Simulation summary

When the (010) surface plane of orthorhombic yttrium oxide (Y₂O₃) in Pccn, no. 56 (film 6.1 angstroms in thickness) is calculated with r2SCAN, the surface energy is 1.1 J/m^2. In the lab, Y2O3 (cubic, Ia-3) shows a mean surface energy of 1.66 J/m² (surface enthalpy).
When the (111) surface of L12 Ni3Fe in Pm-3m (8.1 Å film) is calculated with LDA (remark: doubtful: it includes the strain energy of another functional's geometry), the surface energy is 2.6 J/m^2.
When the tetragonal GaThSi (100) surface in I4̄m2, no. 119 (film 4.2 angstroms in thickness) is calculated with r2SCAN+D3(BJ)-ATM, the surface energy is 1.4 J/m^2.
We ran WC on the hcp aluminum (101̄0) surface (film 7.4 angstroms in thickness) (remark: doubtful: it includes the strain energy of another functional's geometry) and found that its surface energy is 0.9 J/m^2. In the lab, Al (fcc, Fm-3m) shows a mean surface energy of 1.14 J/m².